DFT results

Calculations on Rb2Al2BiAsH2 (Pm, no. 6) (ε_[010] = -0.8%, uniaxial) with hybrid DFT (HSE06) yield a calculated Eg^dir of 1.925 eV, an energy relative to the unstrained structure of 0.317 meV/atom and a σ_uniaxial (tensile > 0) of -0.464 GPa.